Simulation summary

- LaZr$_2$Ir$_2$ [I4/mmm]: optB88-vdW density of states within about 0.2 eV of the Fermi level 0.766 states/eV per atom
- ZrNiCu$_4$ [F$\bar{4}$3m]: r2SCAN-L density of states within about 0.2 eV of the Fermi level 0.423 states/eV per atom
- Sc$_2$Si$_3$Ge [R$\bar{3}$m], lattice fixed to that of Sc$_2$Al$_3$Ge: r²SCAN (remark: doubtful) density of states within about 0.2 eV of the Fermi level 0.870 states/eV per atom
- AgAl$_4$Si [P4/mmm]: SCAN+rVV10 (remark: doubtful) density of states within about 0.2 eV of the Fermi level 0.318 states/eV per atom
- Ca2AgGa [Fm-3m]: PBEsol density of states within about 0.2 eV of the Fermi level 0.643 states/eV per atom, mean Fermi velocity 6.315 10⁵ m/s, shear modulus (Hill average) 22.57 GPa, Young's modulus (Hill average) 57.65 GPa, elastic constant C11 58.18 GPa, elastic constant C12 35.56 GPa
- TiCu4Al [F-43m]: PBEsol density of states within about 0.2 eV of the Fermi level 0.922 states/eV per atom, shear modulus (Hill average) 62.93 GPa, Young's modulus (Hill average) 166.2 GPa, elastic constant C11 207.8 GPa, elastic constant C12 127.5 GPa, elastic constant C44 85.08 GPa
- SrPdAuSi2 [I-4m2], -1.2% uniaxial strain along [110]: HSE06 density of states within about 0.2 eV of the Fermi level 0.340 states/eV per atom
- Ni$_2$AuSn [Fm$\bar{3}$m]: BEEF-vdW density of states within about 0.2 eV of the Fermi level 0.564 states/eV per atom, mean Fermi velocity 6.339 10⁵ m/s, shear modulus (Hill average) 26.02 GPa, Young's modulus (Hill average) 73.32 GPa, elastic constant C11 142.5 GPa, elastic constant C12 129.8 GPa